crystal	space group	functional	states at Fermi level with spin-orbit coupling [per eV per atom]
Ca8AuSn2	C2/m	r2SCAN meta-GGA	0.39